First-principles data

dielectric-dependent r2SCAN hybrid on r2SCAN geometries gives interstitial H at the perfect screw dislocation in Si in Fd-3m (Burgers vector 1/2⟨110⟩, line along ⟨110⟩, core structure: glide set, reconstructed with a double period, one defect per 15.4 Å of line) (remark: the same calculation in r2SCAN missed its lab check) a binding energy to the dislocation (positive if they attract, charge +1) of 0.81 eV.